antiperovskite SnCa3O, point defect Li_{Ca}; DFT-HSE06; transition level above valence band (0/-1): 0.00 eV; transition level below conduction band (0/-1): 0.37 eV
C7H5LaO7S (P-1), (1-10) surface plane, terminated by 2 H (out of 3 H), with H (out of 3 H) and CHO2 beneath, from the bulk band edges; r2SCAN+rVV10; ionization energy: 6.07 eV
Y3BiO7 (P-1), Y on Bi's site, site 1b at 0 0 0.5; r2SCAN with HSE06 band edges (remark: further charges may be stable); unpaired electrons (charge -1): 1; unpaired electrons (charge -2): 0.00
α-Bi2O3 (P2_1/c), point defect C_{O}, site 4e at 0.28 0.2 0.21; DFT-HSE06 (remark: further charges may be stable); transition level above valence band (+4/+3): 1.28 eV; transition level below conduction band (+4/+3): 2.09 eV; transition level above valence band (+3/+2): 1.54 eV; transition level below conduction band (+3/+2): 1.83 eV; transition level above valence band (+2/-2): 1.88 eV; transition level below conduction band (+2/-2): 1.49 eV
stibnite Sb2S3, point defect Sb_{S}, site 4c at 0.38 0.25 0.56; DFT-HSE06; transition level above valence band (+3/+1): 0.76 eV; transition level below conduction band (+3/+1): 1.07 eV; transition level above valence band (+1/-1): 1.10 eV; transition level below conduction band (+1/-1): 0.74 eV
AlGaSrTe4 (P4/nbm), (100) surface plane, terminated by 2 Te, with SrGaAl beneath; r2SCAN+rVV10; surface energy: 0.33 J/m²
ordered NiGe0.25Si0.75 (Pm), (10-1) surface plane, Ge-terminated, with Si beneath and, on the other side, Si-terminated, with Si and Ni beneath; DFT-r2SCAN; mean surface energy: 1.81 J/m²; mean tensile surface stress averaged over directions: 3.0 N/m
monoclinic ZrO2, (Cl_{O}–Nb_{Zr}) defect complex; DFT-r2SCAN; transition level above valence band (+4/+2): -0.31 eV; transition level above valence band (+2/+1): 2.79 eV; transition level above valence band (+1/0): 3.23 eV; transition level above valence band (0/-1): 4.17 eV; transition level above valence band (-1/-2): 4.37 eV